First-principles data

Crystal	Symmetry	Theory	Optical absorption per unit volume of a small spherical particle in water between 400 and 700 nm [μm²/μm³]	Optical absorption per unit volume of a small spherical particle in water between 700 and 1350 nm [μm²/μm³]
LiTh₂Ir₄Si₃	P4̄m2	r2SCAN meta-GGA	11	4.9
YbMg2	P63/mmc	r2SCAN meta-GGA	26	2.3
ScZrN	P6̄m2	r2SCAN meta-GGA	19	6.4
RbNbNiS₃	P2₁/m	r2SCAN meta-GGA	9.9	4.5
Be	P6₃/mmc	r2SCAN meta-GGA	12	6.7
D019 MoRh₃	-	r2SCAN meta-GGA	5.1	2.3
BaCaRh₂Ge₂	P4mm	r2SCAN+rVV10	20	7.2
Ni₅PtAl₆	Cmmm	r2SCAN meta-GGA	20	9.5
AgHg₂InS₄	Cm	r2SCAN+rVV10	5.6	2.4
HfNi₉Sn₂	P4/mmm	r2SCAN meta-GGA	17	2.9
Ba2Au4In3Bi	P-4m2	r2SCAN meta-GGA	24	4.9
ordered CaIn₀.₅Ga₀.₅	P4/mmm	r2SCAN meta-GGA	25	5.4